rev-vdW-DF2 predicts that the reaction IrCp(CO)2* → Ir(CO)2* + (Cp)* on Ir(211) precovered with 5.5 H per nm² (1.82 nm² of surface per periodic cell) (remark: the saddle is mainly another motion than the bond's breaking) has a d(Ir–C) at the transition state for the bond being cleaved of 2.22 angstrom, a TS imaginary mode frequency with a frozen slab (absolute value) of 64 cm⁻¹, a net Bader charge on the adsorbate in the activated complex of 0.15 e and a ZPE(TS) − ZPE(reactant state) of 0.00 eV.